DFT results

BaLaAl<sub>2</sub>O<sub>6</sub> (barium lanthanum aluminum oxide) [#225], neutral oxygen-site vacancy (V<sub>O</sub>), 40-atom cell | r²SCAN+D3(BJ)-ATM | near-Fermi-level density of states (DOS, window half-width ≈ 0.4 eV): 0.495 states/eV per atom
G-phase MnAl<sub>12</sub>, tungsten-for-manganese substitution (W<sub>Mn</sub>), 1 in 4 | r2SCAN meta-GGA | near-Fermi-level density of states (DOS, window half-width ≈ 0.4 eV): 0.282 states/eV per atom
HfZrIr<sub>2</sub>Sn<sub>2</sub> intermetallic [#31] | MS-PBEl | near-Fermi-level density of states (DOS, window half-width ≈ 0.4 eV): 0.474 states/eV per atom
AuNiSb (gold nickel antimonide) [#216] | DFT (PBEsol) | near-Fermi-level density of states (DOS, window half-width ≈ 0.4 eV): 0.551 states/eV per atom